First-principles data

According to Meep, on r2SCAN+rVV10 with the gap of HSE06, Ga$_{2}$Te$_{5}$ (space group I4/m, no. 87) has a wire-grid polarizer extinction ratio at 365 nm of 39.2 dB and a WGP transmission T (λ = 365 nm) of 64 %.

According to Meep, on r2SCAN, TiW$_{7}$PdBi (space group P4/nmm, no. 129) has a wire-grid polarizer extinction ratio at 365 nm of 37.4 dB and a WGP transmission T (λ = 365 nm) of 64 %.

At the Meep, on r2SCAN level, Dy$_{3}$Er$_{3}$Pb$_{2}$B$_{2}$ (space group Amm2, no. 38) shows a wire-grid polarizer extinction ratio at 365 nm of 23.9 dB and a WGP transmission T (λ = 365 nm) of 65 %.

At the Meep, on r2SCAN+rVV10 level, ordered Hg$_{0.5}$Cd$_{0.5}$As$_{2}$ (space group F222, no. 22) shows a wire-grid polarizer extinction ratio at 365 nm of 36.6 dB and a WGP transmission T (λ = 365 nm) of 64 %.

According to Meep, on r2SCAN with the gap of HSE06, MgTaVIr3Sb3 (space group Cm) has a wire-grid polarizer extinction ratio at 365 nm of 53.3 dB and a WGP transmission T (λ = 365 nm) of 57 %.

According to Meep, on r2SCAN+U with the gap of HSE06, delafossite CuFeO$_{2}$ has a wire-grid polarizer extinction ratio at 365 nm of 12.2 dB and a WGP transmission T (λ = 365 nm) of 76 %.

At the Meep, on r2SCAN level, AgSi$_{2}$As$_{3}$ (space group Imm2, no. 44) shows a wire-grid polarizer extinction ratio at 365 nm of 46.4 dB and a WGP transmission T (λ = 365 nm) of 61 %.

At the Meep, on r2SCAN with the gap of HSE06 level, Hf4Ni4Ga2SbAs (space group I-4) shows a wire-grid polarizer extinction ratio at 365 nm of 65.6 dB and a WGP transmission T (λ = 365 nm) of 58 %.

At the Meep, on r2SCAN with the gap of HSE06 level, DyTa$_{3}$Se$_{6}$ (space group P6$_{3}$22, no. 182) shows a wire-grid polarizer extinction ratio at 365 nm of 17.5 dB and a WGP transmission T (λ = 365 nm) of 71 %.

According to Meep, on r2SCAN with the gap of HSE06, DySb$_{3}$Se$_{4}$S$_{2}$ (space group P2$_{1}$/m, no. 11) has a wire-grid polarizer extinction ratio at 365 nm of 50.9 dB and a WGP transmission T (λ = 365 nm) of 60 %.

At the Meep, on PBEsol level, W$_{2}$MoReC$_{4}$ (space group Amm2, no. 38) (gap: HSE06, wavelength: 365, period: 100, width: 30, height: 150) shows a wire-grid polarizer extinction ratio at 365 nm of 64.5 dB and a WGP transmission T (λ = 365 nm) of 58 %.

At the Meep, on r2SCAN level, Ca$_{2}$MgAl$_{3}$Si$_{3}$P (space group Pm, no. 6) shows a wire-grid polarizer extinction ratio at 365 nm of 47.5 dB and a WGP transmission T (λ = 365 nm) of 60 %.